L12 Ni$_3$Ge (Pm$\bar{3}$m) | r2SCAN | CIELAB lightness L*: 86 | colour parameter a*: 0.00 | CIE 1976 b* coordinate: 8 | C*$_{ab}$: 8
ScZr5Ir6 (C2/m) | r2SCAN | CIELAB lightness L*: 78 | colour parameter a*: 0.00 | CIE 1976 b* coordinate: 8 | C*$_{ab}$: 8
Sr2Pt4Al3Si (P-4m2) | r2SCAN | CIELAB lightness L*: 82 | colour parameter a*: -2 | CIE 1976 b* coordinate: 5 | C*$_{ab}$: 5
NiYB$_4$ (Cmmm) | r2SCAN | CIELAB lightness L*: 69 | colour parameter a*: 0.00 | CIE 1976 b* coordinate: -2 | C*$_{ab}$: 2